DFT results

- I4/mmm In(001) on Pm-3m Ni3Ge(100), fit 4: r2SCAN+rVV10 work of separation per unit area 3.08 J m⁻², closest atomic contact across the interface 2.42 angstrom, contact potential difference V$_{CPD}$ -1.03 eV
- Fm-3m Ar(100) on I-42m Cu2HgGeS4(001): r2SCAN+rVV10 work of separation per unit area 0.120 J m⁻², closest atomic contact across the interface 3.42 angstrom, interface dipole -0.156 eV
- Fm-3m Pt(100) on I-42m Cu2CdSnS4(001): r2SCAN+rVV10 (remark: this method failed a lab check: work of separation) work of separation per unit area 1.86 J m⁻²
- cubic HfRu(100) on a cubic Mo$_3$Si(100) substrate: r2SCAN+rVV10 work of separation per unit area 5.08 J m⁻², closest atomic contact across the interface 2.43 angstrom, contact potential difference V$_{CPD}$ -0.0997 eV
- P21/m HfTe3(001) on F-43m CdTe(110): r2SCAN+rVV10 (remark: this method failed a lab check: work of separation) work of separation per unit area 0.229 J m⁻²
- orthorhombic AlInN$_2$(010) [wurtzite (10-10)] on a cubic MgSe(100) substrate: r2SCAN+rVV10 work of separation per unit area 1.04 J m⁻², closest atomic contact across the interface 2.11 angstrom, interface dipole -0.0718 eV
- I4/mcm Fe2B(001) on P42/mnm MoO2(001): r2SCAN+rVV10 work of separation per unit area 3.03 J m⁻², closest atomic contact across the interface 1.39 angstrom, contact potential difference V$_{CPD}$ 1.06 eV
- cubic PrH$_2$(110) on a L12 ScRh$_3$(110) substrate: r2SCAN+rVV10 work of separation per unit area 3.57 J m⁻², closest atomic contact across the interface 1.71 angstrom, contact potential difference V$_{CPD}$ -2.64 eV
- Fm-3m KCl(110) on F-43m ErNiSb(110), fit 2: r2SCAN+rVV10 work of separation per unit area 1.01 J m⁻², closest atomic contact across the interface 2.70 angstrom, interface dipole -2.32 eV
- Fm-3m Cu(100) on Fm-3m TmN(100): r2SCAN+rVV10 (remark: this method failed a lab check: work of separation) work of separation per unit area 1.54 J m⁻²
- Pm-3m SrHg(110) on I4/mmm Ba2ZnN2(001): r2SCAN+rVV10 (remark: this method failed a lab check: work of separation) work of separation per unit area 0.696 J m⁻²
- orthorhombic PdSi(101) on an orthorhombic TiSi(001) substrate, lattice match 2: r2SCAN+rVV10 work of separation per unit area 2.56 J m⁻², closest atomic contact across the interface 2.34 angstrom, contact potential difference V$_{CPD}$ 0.889 eV
- hexagonal Hf$_2$S(0001) on a tetragonal CaHI(001) substrate: r2SCAN+rVV10 (remark: this method failed a lab check: work of separation) work of separation per unit area 0.559 J m⁻²
- Co(0001) on BaSO4(001) (baryte structure): r2SCAN+rVV10 (remark: this method failed a lab check: a work of adhesion's change between two substrates) interface separation energy 0.520 J m⁻², W$_{adh}$ (upper limit 2 × metal surface energy) 0.516 J m⁻², Young's contact angle 143 degrees
- orthorhombic Ni$_2$Si(100) on a monoclinic SrSiO$_3$(11-1) substrate: r2SCAN+rVV10 (remark: this method failed a lab check: work of separation) work of separation per unit area 0.949 J m⁻²
- R-3m Sr2NI(10-11) on Fd-3m Si(100): r2SCAN+rVV10 work of separation per unit area 0.694 J m⁻², closest atomic contact across the interface 2.64 angstrom, interface dipole -1.08 eV
- orthorhombic ZrGe$_2$(001) on a chalcopyrite AgAlTe$_2$(110) substrate, lattice match 3: r2SCAN+rVV10 (remark: this method failed a lab check: work of separation) work of separation per unit area 0.748 J m⁻²
- monoclinic SrAl$_4$O$_7$(100) on a hexagonal MoTe$_2$(0001) substrate: r2SCAN+rVV10 work of separation per unit area 0.323 J m⁻², closest atomic contact across the interface 3.18 angstrom, interface dipole -0.363 eV
- rhombohedral Bi(0001) on an orthorhombic Zr$_3$AlN(001) substrate: r2SCAN+rVV10 work of separation per unit area 1.63 J m⁻², closest atomic contact across the interface 2.89 angstrom, contact potential difference V$_{CPD}$ 0.444 eV
- cubic ScNiSb(100) on a tetragonal Bi$_2$OS$_2$(001) substrate: r2SCAN+rVV10 work of separation per unit area 1.31 J m⁻², closest atomic contact across the interface 2.21 angstrom, interface dipole -0.263 eV
- cubic AlAs(110) on an orthorhombic AlGaN$_2$(100) [wurtzite (11-20)] substrate: r2SCAN+rVV10 work of separation per unit area 1.41 J m⁻², closest atomic contact across the interface 1.84 angstrom, interface dipole 0.114 eV
- cubic perovskite RbGeI$_3$(110) on an orthorhombic SrZrO$_3$(001) substrate: r2SCAN+rVV10 work of separation per unit area 0.989 J m⁻², closest atomic contact across the interface 1.83 angstrom, interface dipole 1.57 eV
- face-centered cubic Pt(110) on a tetragonal AlInP$_2$(100) [zincblende (110)] substrate: r2SCAN+rVV10 (remark: this method failed a lab check: work of separation) work of separation per unit area 3.81 J m⁻²
- Pm-3m MgPd(110) on Cc Cu2GeS3(010): r2SCAN+rVV10 (remark: this method failed a lab check: work of separation) work of separation per unit area 1.57 J m⁻²
- BaAg5(11-21)/Cu2ZnGeS4(001) stack: r2SCAN+rVV10 (remark: this method failed a lab check: work of separation) work of separation per unit area 1.12 J m⁻²
- MAX-phase Ti$_2$GaN(0001) on a B1 MgO(100) substrate: r2SCAN+rVV10 (remark: this method failed a lab check: work of separation) work of separation per unit area 0.832 J m⁻²
- orthorhombic Gd$_3$NbO$_7$(111) on a tetragonal CuAlS$_2$(101) substrate: r2SCAN+rVV10 work of separation per unit area 1.87 J m⁻², closest atomic contact across the interface 1.73 angstrom
- Cu$_3$Au(111) coating on paratellurite-type TeO$_2$(100): r2SCAN+rVV10 (remark: this method failed a lab check: a work of adhesion's change between two substrates) interface separation energy 0.530 J m⁻², W$_{adh}$ (upper limit 2 × metal surface energy) 0.535 J m⁻², Young's contact angle 132 degrees
- tetragonal SnO(001) on an anosovite-type Ta$_3$N$_5$(110) substrate: r2SCAN+rVV10 work of separation per unit area 0.574 J m⁻², closest atomic contact across the interface 2.36 angstrom, interface dipole -0.153 eV
- cubic MgAg(100) on a wurtzite-stannite Cu$_2$HgSiS$_4$(110) substrate: r2SCAN+rVV10 (remark: this method failed a lab check: work of separation) work of separation per unit area 1.13 J m⁻²
- trigonal MgI$_2$(0001) on a trigonal CaZn$_2$P$_2$(0001) substrate: r2SCAN+rVV10 work of separation per unit area 0.316 J m⁻², closest atomic contact across the interface 3.17 angstrom, interface dipole -0.946 eV
- hexagonal Ru(10-10) on a tetragonal NbRu(110) substrate, lattice match 4: r2SCAN+rVV10 work of separation per unit area 5.68 J m⁻², closest atomic contact across the interface 2.56 angstrom, contact potential difference V$_{CPD}$ 0.362 eV